Computed values

We ran PBEsol on NdH₂O₂Cl (010) (No. 11) (3.8 Å thick film) and found that its E_surf is 0.36 J/m2.

When CsAgRuBr3Cl3 (P1) is calculated with PBEsol, the net magnetic moment μ is 0.22 μB/atom.

When RhBiF₆ (No. 148) is calculated with r2SCANh, the calculated largest Eg near the Fermi energy is 3.193 eV and the calculated highest occupied to lowest unoccupied eigenvalue gap is 3.193 eV.

We ran r2SCAN+rVV10 on a Re-on-Al substitution (4-fold site) in brownmillerite-type dicalcium aluminate (1-in-8 replacement) and found that its M_tot per cell is 2 Bohr magnetons and its largest local magnetic moment (spin contribution) is 0.898 Bohr magnetons.

When the (100) surface of HfPt8 (I4/mmm) (4.2 Å film) is calculated with PET-MAD-S 1.6 (machine-learned potential), the E_surf is 2.26 J/m2.

When MoScO₂ (No. 166) is calculated with PBEsol, the average volume per atom is 12.4 Å^3/atom.

When Fe₄Ti₃P₄ (No. 71) is calculated with PBEsol, the density of electronic states g(E) within roughly 0.4 eV on either side of the Fermi level is 0.740 states/eV per atom.

When a N-on-O substitution (site 1 of 3) in Nb₄Ba₅LiO₁₅ (No. 166) (1-in-15 replacement) is calculated with r2SCAN, the density of electronic states g(E) within roughly 0.4 eV on either side of the Fermi level is 0.000 states/eV per atom.